Calculated properties

Calculations on ZrO2 (polar orthorhombic Pca2₁) doped with Sb on 12.5% of the cation sublattice and charge-balanced by vacancies on 3.12% of O sites (0 GPa, Zr28Sb4O62 quasirandom supercell, single configuration) with LDA yield a mean static permittivity (at fixed strain) of 27.9, a static permittivity along the long axis a (at fixed strain) of 23.6, a static permittivity along b (at fixed strain) of 29.3 and a static permittivity along the polar axis c (at fixed strain) of 30.9.
Calculations on the reaction SiFN(CH3)2* → SiN(CH3)2* + F* on Co/Si-terminated CoSi(100) with RPBE//rev-vdW-DF2 yield an activation barrier from the adsorbed reactant of 0.74 eV.